DFT results

| compound | symmetry | system | functional | remark | result |
|---|---|---|---|---|---|
| beta-Si3N4 | - | substitutional gold on the silicon site, charge -3, Au relaxed off the site | DFT-PBEsol | - | Au–N distance (4th nearest N among the neighbors of Au and of its original site) 2.38 angstrom; Au–N bond-stretching force constant (4th closest N atom among the neighbours of Au and of its original site) 2.4 eV/Å²; shortest Au–Si distance among the neighbors of Au and of its initial site 2.44 angstrom; radial force constant for the shortest Au–Si contact (counting Si atoms neighbouring Au or its unrelaxed site) 5.2 eV/Å² |
| wurtzite GaN | - | substitutional gold on the gallium site, charge +1, 3 unpaired electrons | DFT-PBEsol | from a small supercell, whose images affect the defect strongly | d(Au–N) for the 4 closest N atoms 2.11 angstrom; Au–N stretching force constant for the 4 nearest N neighbors 5.4 eV/Å² |
| wurtzite AlN | P6_3mc, no. 186 | substitutional gold on the aluminum site, charge -2 | DFT-r2SCAN | - | dNN(Au–N) 2.21 angstrom; Au–N distance (2nd to 4th nearest N atoms) 2.27 angstrom |